With r²SCAN+rVV10, we obtain for the reaction O-InMe2* + O3 → O-InMe(OOOMe)* (oxidant's insertion; following O-H* + InMe3 → O-InMe2* + CH4; the grafted In is bonded to one O and one OH of the surface) on hydroxylated bixbyite In$_{2}$O$_{3}$(111) with 3.4 bridging OH/nm² (1.78 nm² cell) (remark: the saddle may be that of another motion) a Bader net atomic charge on the reacting In atom, transition state of 1.65 e and a Bader net atomic charge on the reacting C atom, transition state of -0.11 e.
With r²SCAN+rVV10, we obtain for the reaction ZnEt2 → ZnEt* + Et* (dissociative adsorption) on bare InP(110) facet (1.47 nm² cell) a Bader net atomic charge on the reacting In atom, transition state of 0.97 e, a Bader net atomic charge on the reacting P atom, transition state of -1.00 e, a Bader net atomic charge on the reacting Zn atom, transition state of 0.81 e and a Bader net atomic charge on the reacting C atom, transition state of -0.42 e.